amorphous InGaZnO4 of low density (4.75 g/cm³), In atom (bonded to 5 O; 2.63 Å from the defect) at interstitial H (charge +1; as a hydroxyl; nearest metals In at 2.6 Å, In at 2.6 Å, Ga at 2.8 Å, Zn at 3.4 Å and In at 3.5 Å)
functional: r²SCAN
remark: such values missed their lab check, which had only other elements; a learned potential made the glass; the sign means little, as η is near 1
C_Q (e²qQ/h) of ¹¹⁵In: -144 MHz
electric field gradient asymmetry parameter: 0.90

a-InGaZnO (In:Ga:Zn = 2:2:1), In atom (bonded to 5 O; to 4 O without the defect; 3.22 Å from the defect) at interstitial H (charge +1; as a hydroxyl; nearest metals Ga at 2.4 Å, In at 2.5 Å, Ga at 2.7 Å, Ga at 2.8 Å and In at 3.2 Å)
functional: LAK on r²SCAN geometries
remark: such values missed their lab check, which had only other elements; a learned potential made the glass
C_Q (e²qQ/h) of ¹¹⁵In: -285 MHz